First-principles data

clean Mo(110), reaction [C5H4N]* + Hf(NMe2)4 → NMe2* + [C5H4N]Hf(NMe2)3* (Hf(NMe2)4 = tetrakis(dimethylamido)hafnium) at a full inhibitor layer of pyridine (bound by pyridine → C5H4N* + ½ H2; 4.6 per nm²), less one molecule per cell,, cell footprint 1.54 nm², gas pressure set to 10 Pa by transition-state theory on optB88-vdW//r2SCAN+rVV10 (remark: not checked against measurements; from a constrained structure, not a true saddle; with estimated vibrations) -> decadic logarithm of the rate coefficient in s⁻¹ for reaction out of the adsorbed state at 250 °C -4.5
β-Si3N4(0001) with 6.0 OH and 6.0 NH per nm², reaction O-[C3H9Si]* + Hf(NMe2)4 → O-Hf(NMe2)3* + [C3H9Si]NMe2 (Hf(NMe2)4 = tetrakis(dimethylamido)hafnium) at a full inhibitor layer of (dimethylamino)trimethylsilane (bound by SiMe3(NMe2) + H* → SiC3H9* + C2H7N; 2.0 per nm²), 1.50 nm² cell, gas at 10 Pa by transition-state theory on rev-vdW-DF2//r2SCAN+rVV10 (remark: not checked against measurements; from a constrained structure, not a true saddle; the slab has a lower form; with estimated vibrations) -> decadic logarithm of the rate coefficient in s⁻¹ for reaction out of the adsorbed state at 250 °C -11.8
amorphous MoO3, OH coverage 4.1 nm⁻² (native MoOx model), reaction O-H* + MoO2(acac)2 → O-MoO(OH)(acac)2* (MoO2(acac)2 = bis(acetylacetonato)dioxomolybdenum), cell footprint 1.46 nm², gas pressure set to 10 Pa by transition-state theory on rev-vdW-DF2//r2SCAN+rVV10 (remark: this method missed its lab check on sticking probabilities; an upper limit; from a constrained structure, not a true saddle; one patch of a glass that a learned potential made; with estimated vibrations) -> decadic logarithm of the rate coefficient in s⁻¹ for reaction out of the adsorbed state at 250 °C 4.0
a-Al2O3 slab with 7.2 surface OH per nm², reaction O-H* + MoO2Br2 → O-MoOBr2(OH)*, cell footprint 1.11 nm², gas pressure set to 10 Pa by transition-state theory on HSE06-D3(BJ)//r2SCAN+rVV10 (remark: r2SCAN+rVV10 missed its lab check on sticking probabilities; includes a surface proton's move; one patch of a glass that a learned potential made; the slab has a lower form; with estimated vibrations) -> decadic logarithm of the rate coefficient in s⁻¹ for reaction out of the adsorbed state at 250 °C 3.0
2×1-reconstructed Si(100) with both atoms of each dimer terminated by one Cl apiece, reaction SiH4 → SiH3* + H* (opening one of the surface's Si-Si bonds), cell footprint 1.18 nm², gas pressure set to 10 Pa by transition-state theory on optB88-vdW//r2SCAN+rVV10 (remark: r2SCAN+rVV10 missed its lab check on sticking probabilities; with estimated vibrations) -> decadic logarithm of the rate coefficient in s⁻¹ for reaction out of the adsorbed state at 250 °C -11.4
clean Cu(111), reaction Ru(tmm)(CO)3 → Ru(tmm)(CO)2* + CO* (Ru(tmm)(CO)3 = tricarbonyl(trimethylenemethane)ruthenium) at a full inhibitor layer of aniline (bound by aniline → C6H6N* + ½ H2; 5.4 per nm²), less one molecule per cell,, cell footprint 1.48 nm², gas pressure set to 10 Pa by transition-state theory on rev-vdW-DF2//r2SCAN+rVV10 (remark: not checked against measurements; a surface atom is drawn up, over an unknown barrier; from a constrained structure, not a true saddle; with estimated vibrations) -> decadic logarithm of the rate coefficient in s⁻¹ for reaction out of the adsorbed state at 250 °C -16.8
hydroxylated monoclinic ZrO2(-111), with 4.5 bridging OH per nm², reaction [C5H13O2Si]* + Ru(tmm)(CO)3 → [C5H13O2Si]Ru(tmm)(CO)2* + CO (Ru(tmm)(CO)3 = tricarbonyl(trimethylenemethane)ruthenium) at a full inhibitor layer of trimethoxy(propyl)silane (bound by Si(nPr)(OMe)3 + H* → SiC5H13O2* + CH4O; 2.3 per nm²), 1.33 nm² cell, gas at 10 Pa by transition-state theory on rev-vdW-DF2//r2SCAN+rVV10 (remark: not checked against measurements; from a constrained structure, not a true saddle; with estimated vibrations) -> decadic logarithm of the rate coefficient in s⁻¹ for reaction out of the adsorbed state at 250 °C -31.7
a-HfO2 slab with 6.7 surface OH per nm², reaction MoO2Cl2 → MoO2Cl* + Cl* at a full inhibitor layer of acetylacetone (enol) (bound by Hacac + OH* → C5H7O2* + H2O; 3.3 per nm²), cell footprint 1.19 nm², gas pressure set to 10 Pa by transition-state theory on HSE06-D3(BJ)//r2SCAN+rVV10 (remark: not checked against measurements; from a constrained structure, not a true saddle; one patch of a glass that a learned potential made; the top may be a constrained point on the way into the layer; with estimated vibrations) -> decadic logarithm of the rate coefficient in s⁻¹ for reaction out of the adsorbed state at 400 °C 5.4
clean W(110), reaction [C2H5O]* + Hf(NMe2)4 → NMe2* + [C2H5O]Hf(NMe2)3 (Hf(NMe2)4 = tetrakis(dimethylamido)hafnium) at a full inhibitor layer of ethanol (bound by EtOH → C2H5O* + ½ H2; 6.7 per nm²), cell footprint 1.48 nm², gas pressure set to 10 Pa by transition-state theory on optB88-vdW//r2SCAN+rVV10 (remark: not checked against measurements; an inhibitor lifts off the surface, over an unknown barrier; an unconfirmed saddle; with estimated vibrations) -> decadic logarithm of the rate coefficient in s⁻¹ for reaction out of the adsorbed state at 250 °C -15.0
AlN(0001) with every outermost Al atom capped, 75% by NH2 and 25% by NH3, reaction N-H* + Mo(NtBu)2(NMe2)2 → N-Mo(NtBu)(NHtBu)(NMe2)2* (Mo(NtBu)2(NMe2)2 = bis(tert-butylimido)bis(dimethylamido)molybdenum), cell footprint 1.00 nm², gas pressure set to 10 Pa by transition-state theory on rev-vdW-DF2//r2SCAN+rVV10 (remark: this method missed its lab check on sticking probabilities; a lower path may exist; crowded by its periodic images; the polar slab has an unscreened field; the saddle may be that of another motion; with estimated vibrations) -> decadic logarithm of the rate coefficient in s⁻¹ for reaction out of the adsorbed state at 250 °C -10.9
a-TiO2 slab with 4.1 surface OH per nm², reaction O-[C5H13O2Si]* + Hf(NMe2)4 → O-Hf(NMe2)3* + [C5H13O2Si]NMe2* (Hf(NMe2)4 = tetrakis(dimethylamido)hafnium) at a full inhibitor layer of trimethoxy(propyl)silane (bound by Si(nPr)(OMe)3 + H* → SiC5H13O2* + CH4O; 2.0 per nm²), less one molecule per cell,, cell footprint 1.46 nm², gas pressure set to 10 Pa by transition-state theory on optB88-vdW//r2SCAN+rVV10 (remark: not checked against measurements; an unconfirmed saddle; one patch of a glass that a learned potential made; with estimated vibrations) -> decadic logarithm of the rate coefficient in s⁻¹ for reaction out of the adsorbed state at 250 °C -4.8
dried amorphous SiO2, with strained, exposed Si and 1.4 free OH per nm², reaction HfCl4 → HfCl3* + Cl* at a full inhibitor layer of aniline (bound by aniline → C6H6N* + H*; 1.4 per nm²), 1.45 nm² cell, gas at 10 Pa by transition-state theory on HSE06-D3(BJ)//r2SCAN+rVV10 (remark: not checked against measurements; an unconfirmed saddle; one patch of a glass that a learned potential made; the slab has a lower form; with estimated vibrations) -> decadic logarithm of the rate coefficient in s⁻¹ for reaction out of the adsorbed state at 250 °C -0.1
pristine TiN(100), reaction [C4H3S]* + Ru(EtCp)2 → EtCp* + [C4H3S]Ru(EtCp)* (Ru(EtCp)2 = bis(ethylcyclopentadienyl)ruthenium) at a full inhibitor layer of thiophene (bound by thiophene → C4H3S* + ½ H2; 3.9 per nm²), less one molecule per cell,, cell footprint 1.78 nm², gas pressure set to 10 Pa by transition-state theory on optB88-vdW//r2SCAN+rVV10 (remark: not checked against measurements; from a constrained structure, not a true saddle; with estimated vibrations) -> decadic logarithm of the rate coefficient in s⁻¹ for reaction out of the adsorbed state at 250 °C -21.9
bare Co(0001), reaction Ru(tmm)(CO)3 → Ru(tmm)(CO)2* + CO* (Ru(tmm)(CO)3 = tricarbonyl(trimethylenemethane)ruthenium) at a full inhibitor layer of ethanol (bound by EtOH → C2H5O* + ½ H2; 5.4 per nm²), 1.47 nm² cell, gas at 10 Pa by transition-state theory on rev-vdW-DF2//r2SCAN+rVV10 (remark: not checked against measurements; from a constrained structure, not a true saddle; the inhibitors move aside, over an unknown barrier; the top may be a constrained point on the way into the layer; with estimated vibrations) -> decadic logarithm of the rate coefficient in s⁻¹ for reaction out of the adsorbed state at 250 °C -3.9
a-Ta2O5 slab with 4.7 surface OH per nm², reaction [C4H9S]* + Ru(EtCp)2 → EtCp* + [C4H9S]Ru(EtCp) (Ru(EtCp)2 = bis(ethylcyclopentadienyl)ruthenium) at a full inhibitor layer of butanethiol (bound by BuSH + OH* → C4H9S* + H2O; 3.1 per nm²), cell footprint 1.27 nm², gas pressure set to 10 Pa by transition-state theory on optB88-vdW//r2SCAN+rVV10 (remark: not checked against measurements; from a constrained structure, not a true saddle; one patch of a glass that a learned potential made; the slab has a lower form; with estimated vibrations) -> decadic logarithm of the rate coefficient in s⁻¹ for reaction out of the adsorbed state at 250 °C -15.9
wz-CoO(0001) with 5.7 bridging OH nm⁻², as a model of the native oxide on cobalt, reaction [C6H5N]H* + Ru(EtCp)2 → [C6H5N]Ru(EtCp)* + EtCpH (Ru(EtCp)2 = bis(ethylcyclopentadienyl)ruthenium) at a full inhibitor layer of aniline (bound by aniline + OH* → C6H6N* + H2O; 3.6 per nm²), cell footprint 1.40 nm², gas pressure set to 10 Pa by transition-state theory on HSE06-D3(BJ)//r2SCAN+rVV10 (remark: not checked against measurements; from a constrained structure, not a true saddle; with estimated vibrations) -> decadic logarithm of the rate coefficient in s⁻¹ for reaction out of the adsorbed state at 250 °C -44.9
amorphous Si2N2O with 1.7 NH2, 3.4 OH and 3.4 NH per nm², reaction N-H* + Si2H6 → N-SiH2(SiH3)* + H2, 1.18 nm² cell, gas at 10 Pa by transition-state theory on optB88-vdW//r2SCAN+rVV10 (remark: r2SCAN+rVV10 missed its lab check on sticking probabilities; its edge-sharing tetrahedra may be unusually reactive; one patch of a glass that a learned potential made; the slab has a lower form; with estimated vibrations) -> decadic logarithm of the rate coefficient in s⁻¹ for reaction out of the adsorbed state at 250 °C -3.5
clean Ru(0001), reaction [C2H3O2]* + HfCp(NMe2)3 → NMe2* + [C2H3O2]Hf(C5H5)(NMe2)2* (HfCp(NMe2)3 = (cyclopentadienyl)tris(dimethylamido)hafnium) at a full inhibitor layer of acetic acid (bound by AcOH → C2H3O2* + ½ H2; 7.6 per nm²), cell footprint 1.57 nm², gas pressure set to 10 Pa by transition-state theory on rev-vdW-DF2//r2SCAN+rVV10 (remark: not checked against measurements; from a constrained structure, not a true saddle; with estimated vibrations) -> decadic logarithm of the rate coefficient in s⁻¹ for reaction out of the adsorbed state at 250 °C -47.3